{"compound": "RbNp(PO4)2", "space_group": "C2/m", "method": "r²SCAN", "net magnetization [μB per atom]": 0.17}